Computed values

| Compound | Space group | Theory | Bulk modulus [GPa] |
|---|---|---|---|
| Al$_{2}$Cu$_{2}$Co | R3m | EAM (force field) | 85 |